Computed values

Crystal; Method; Remark; Result
single tantalum adatom at the B-type step edge, with its triangular microfacet, on copper (111); transition-state theory on r²SCAN+rVV10; "this method missed its lab check on barriers; the adatom is metastable, as it's lower once it enters or rearranges the surface; functionals disagree on its spin; the prefactor is assumed, and may be tenfold off; only a scale, as the barrier is under 3 kT"; "exchange rate per path for step descent at 25 °C 2.2e+11 s⁻¹; exchange rate per path for step descent at 100 °C 3.3e+11 s⁻¹"
single Mg adatom at a close-packed step on the Nb(110) surface; transition-state theory on RPBE with PBEsol's prefactor; "the same calculation in r2SCAN+rVV10 missed its lab check on barriers; the slab's magnetism may be an artefact; the prefactor is assumed, and may be tenfold off"; "exchange rate per path for step descent at 25 °C 5.3e-05 s⁻¹; exchange rate per path for step descent at 100 °C 0.11 s⁻¹; exchange rate per path for step descent at 250 °C 660 s⁻¹; exchange rate per path for step descent at 400 °C 82000 s⁻¹"
single cobalt adatom at the B-type step edge, with its triangular microfacet, on zirconium (0001); transition-state theory on r²SCAN+rVV10 with PBEsol's prefactor; "this method missed its lab check on barriers; functionals disagree on its spin; the slab's magnetism may be an artefact; the prefactor is assumed, and may be tenfold off"; exchange rate per path for step descent at 25 °C 2.1e+11 s⁻¹
single ruthenium adatom at the B-type step edge, with its triangular microfacet, on silver (111); transition-state theory on r²SCAN+rVV10; "this method missed its lab check on barriers; the adatom is metastable, as it's lower once it enters or rearranges the surface; the prefactor is assumed, and may be tenfold off; only a scale, as the barrier is under 3 kT"; "exchange rate per path for step descent at 25 °C 5.8e+11 s⁻¹; exchange rate per path for step descent at 100 °C 7.2e+11 s⁻¹; exchange rate per path for step descent at 250 °C 9.1e+11 s⁻¹; exchange rate per path for step descent at 400 °C 1e+12 s⁻¹"